First-principles data

wurtzite GaN with 33.3% La on the cation sublattice, (0001) epitaxial film, biaxial strain of +1%, alloy modelled by one Ga$_{32}$La$_{16}$N$_{48}$ SQS, spatially uniform P reversal passing through hexagonal BN-like layers by r2SCAN (remark: not checked against measurements) → switching barrier E$_b$ 281.7 meV per formula unit, energy offset of the reversed-polarization state from the starting state, without dopant migration 5.3 meV per formula unit, switched charge density along c divided by two (P$_s$) 105.3 μC/cm²
a free-standing (001) film of 6 cation layers cut from monoclinic (P21/c) Hf0.5Zr0.5O2, Hf and Zr in alternate planes, with 4 H2O taken up on each face per 27 Å² cell by one-shot HSE06 on r²SCAN+rVV10 orbitals and geometries (remark: not checked against measurements; some molecules are loosely bound and turn easily; sensitive to the arrangement of H; the k-mesh can miss a band edge) → bulk-based electron affinity of the surface with the higher vacuum level 1.99 eV, depth of the bulk conduction band minimum below vacuum on the lower-vacuum-level side 0.56 eV
F_O defect in a-In-Ga-O (In/Ga = 3/1), O site originally coordinated by four In atoms at 2.15, 2.16, 2.17 and 2.21 Å by HSE06 (relaxed in HSE06) (remark: a learned potential made the glass; not checked against measurements; one site in one model) → (1+/1-) defect level below the bottom of the conduction band -0.69 eV
interstitial N$_2$ molecule in amorphous In-Ga-Zn oxide (In:Ga:Zn = 1:1:2), mean over positions adjacent to cavities, electron chemical potential at the CBM, measured from N$_2$ gas by HSE06 (remark: a learned potential made the glass; not checked against measurements; without dispersion) → charged-state formation energy (q = 0) 1.13 eV
Al(C$_2$H$_5$)Cl* → Al(C$_2$H$_5$)* + Cl* on Al/Co-terminated CoAl(110) by rev-vdW-DF2 (remark: this method missed its lab check) → forward barrier E$_a$,fwd, referenced to the adsorbed reactant 0.12 eV
amorphous mixed oxide of indium, gallium and zinc in the atomic proportions 2:1:1, O atom (bonded to 2 In and 1 Zn; 3.34 Å from the defect) at an O vacancy holding one H (charge +1; as H on metal; the missing O was bonded to 4 In; nearest metals In at 2.0 Å, In at 2.3 Å, In at 2.5 Å, In at 2.7 Å and In at 3.6 Å) by r2SCAN (remark: such values missed their lab check; a learned potential made the glass; the sign means little, as η is near 1) → ¹⁷O QCC (C_Q) -3.37 MHz, EFG asymmetry parameter η 0.94
distorted cubic TaN(100) without adsorbates, C atom (bonded to H and 2 C, and to Ta of the surface) of intact adsorbed hexafluoroacetylacetone (enol), coverage = 0.65/nm2 by PBEsol ΔSCF on r²SCAN+rVV10 geometries (remark: its lab check passed, but had no case like this; the thin slab distorts; the surface is metastable, as it has a lower form; the slab is probably too thin, so it may be 0.4 eV off) → binding energy E$_b$ of the carbon 1s level with respect to the Fermi energy after calibration to one experimental line 284.97 eV
cleavage of the Si–H bond in the silicon cluster model Si(SiH$_3$)F$_2$–H by HF in aqueous solution, with 3 extra explicit water molecules and 1 M etchant, via an associative route by ωB97M-V/SMD//B3LYP-D4 (remark: this method missed its lab check; the change with temperature is unreliable) → effective activation Gibbs energy at 80 °C (maximum rise above the lowest preceding minimum, reactants included) 60.1 kJ/mol, per-bond log10 TST rate (rate in s⁻¹) for 1 M etchant at T = 80 °C 4.0
the reaction Al(CH3CH(CH2)CH3)2(N(CH3)2)* → Al(CH3CH(CH2)CH3)(N(CH3)2)* + CH3CH(CH2)CH3* on Al-terminated γ-TiAl(110) by RPBE//rev-vdW-DF2 → forward barrier E$_a$,fwd, referenced to the adsorbed reactant 0.12 eV, saddle-point energy with respect to the gaseous reactant -0.12 eV
MgO (Fm-3m), P on Mg's site, charge +1, no free-carrier scattering by HSE06 (partly with r²SCAN force constants) + T-matrix and Boltzmann transport (remark: the same calculation in r2SCAN missed its lab check on dopants that give free carriers; the defect's scattering is probably a little low) → lattice thermal conductivity κ$_L$ (300 K, 1e17 defects/cm³) 54.8 W/m·K, κ$_{lat}$(300 K) at a defect concentration of 1×10¹⁸ cm⁻³ 54.6 W/m·K, lattice heat conductivity for 1 × 10¹⁹ defects per cubic centimeter at 300 K 52.5 W/m·K, κ$_{ph}$ (T = 300 K, N$_{def}$ = 1 × 10²⁰ cm⁻³) 40.3 W/m·K, lattice thermal conductivity at 300 K for a defect concentration of 1 × 10²¹ cm⁻³ 20.7 W/m·K
the gas-phase dissociation CoCp(CO)(PH3) → CoCp(PH3) + CO by ωB97M-V//ωB97X-D3(BJ) (remark: not checked against measurements) → bond dissociation energy (BDE) at 0 K 1.03 eV
surface reaction cyclo[C(CH$_2$)CHCHCHCH](ads) → cyclo[C(CH)CHCHCHCH](ads) + H(ads) on Ru(0001) by r²SCAN+rVV10//rev-vdW-DF2 (remark: not checked against measurements) → ΔE of reaction with adsorbates at infinite separation 0.09 eV
AlN (P63mc), ordered alloy with Si on 1 of 8 N sites, wurtzite structure, neutral Al8N7Si cell of symmetry P3m1, in shear on (10-10) along [-12-10], other stresses relaxed by r2SCAN → ΔV/V$_0$ at shear strain γ = 21% -2.0 %, ΔV/V$_0$ at shear strain γ = 24.5% -2.6 %, ΔV/V$_0$ at shear strain γ = 26.6% -3.0 %, ΔV/V$_0$ at shear strain γ = 27.4% -3.1 %, ΔV/V$_0$ at shear strain γ = 28% -3.2 %, ΔV/V$_0$ at shear strain γ = 28.9% -3.3 %
gaseous Nb(NtBu)(NEt2)2, name: (tert-butylimido)bis(diethylamido)niobium by ωB97X-D3(BJ) → zero-point vibrational energy 11.059 eV
first transition state in the aqueous cleavage of the Si-N bond of SiH(NH2)2-NHSiH3 (a cluster model of hydrogen-rich nitride or polysilazane) by H3PO4, 3 further explicit waters, etchant at 1 mol/L, associative path; at this point: Si-O forms by B3LYP-D4/C-PCM → Si–N distance to the leaving group 1.707 Å, modulus of the imaginary frequency ω$_i$ 84 1/cm, interatomic distance r(Si-O) for the developing bond 2.366 Å, angle between the forming bond and the leaving-group bond 79 deg
amorphous Si3N4 with 4.3 NH2 and 4.3 NH per nm², reaction [C2H3O2]* + Ru(tmm)(CO)3 → [C2H3O2]Ru(tmm)(CO)2* + CO (Ru(tmm)(CO)3 = tricarbonyl(trimethylenemethane)ruthenium) at a full inhibitor layer of acetic acid (bound by AcOH + NH2* → C2H3O2* + NH3; 4.3 per nm²), less one molecule per cell,, 1.16 nm² cell by r²SCAN+rVV10 (remark: not checked against measurements; an unconfirmed saddle; its edge-sharing tetrahedra may be unusually reactive; one patch of a glass that a learned potential made; the slab has a lower form) → apparent barrier (transition state vs. separated reactants) 1.07 eV, E$_a$ from the adsorbed state 1.77 eV